With PBEsol, we obtain for orthorhombic SrCaAg₄Ge₂S₈ [P222, #16] a formation energy per atom of -0.74 eV atom⁻¹.

Calculations on monoclinic GeH₄ [C2/c, #15] with HSE06 yield a calculated electronic band gap of 2.21 eV.

Calculations on orthorhombic ScAlTe₃ [Cmc2₁, #36] with r2SCAN+D3(BJ) yield an electron band mass of 0.59 mₑ.

Calculations on orthorhombic Ta₃AgAu [Fmm2, #42] (I4mm-ordered) with HSE06 yield a calculated electronic band gap of 0.00 eV.

Calculations on hexagonal C₃Si₃N₈ [P6̄, #174] with PET-OMAD-S (machine-learned potential) yield a bulk modulus of 256 GPa.

With PBEsol, we obtain for PuSb [Fm-3m] (+1.5% biaxial strain in the (001) plane) a ρ of 10.22 g/cc, an avg. NN distance rNN of 3.065 Å, a minimum distance from Sb to its nearest neighbors of 3.065 Å, a longest Sb–neighbour distance in the first coordination sphere of 3.113 Å and a lattice strain perpendicular to the (001) planes of -0.076 %. Experimentally, unstrained PuSb (fcc, Fm-3m) has a density of 9.86 g/cm³.

Calculations on rhombohedral SrCaLa₂CoTe₂O₁₂ [R3, #146] with HSE06 yield a formation energy per atom of -2.30 eV atom⁻¹.

Calculations on cubic Ge₃Cl₈ [F4̄3c, #219] (at 2 GPa) with HSE06+D3(BJ) yield an electron band mass of 0.98 mₑ.

With r2SCAN, we obtain for orthorhombic CrNiSi [Pnma, #62] (up-up-down-down spin configuration) (remark: doubtful) a V/N of 12.5 Å3/atom.

Calculations on Ga2SnGeO7 [Cm] (on the lattice of In2SnGeO7) with HSE06 yield a calculated lowest direct band-gap energy E_dir of 2.755 eV.

Calculations on orthorhombic SrMgS₂ [Pmmn, #59] with r2SCAN yield a V/N of 23.3 Å3/atom.

With EAM (force field), we obtain for orthorhombic Fe₃CoPtNi₇ [Pmm2, #25] a bulk modulus of 168 GPa.